When an isolated pair of neutral Ne and Sc atoms (lowest electronic state found, head-on collision, by centre-of-mass energy) is calculated with scalar-relativistic Hartree-Fock (remark: not checked against measurements), the minimum interatomic separation R_min in a collision at 1000 eV is 0.3953 Å and the minimum interatomic separation R_min in a collision at 3000 eV is 0.2412 Å.